Crystal	Symmetry	Case	Functional	First-shell Sn bond distance (max.) [Å]	Average strain perpendicular to the loading direction [%]
Pt3Zn3Sn2	Pmm2	+1% uniaxial strain along [100]	r²SCAN	2.989	-0.448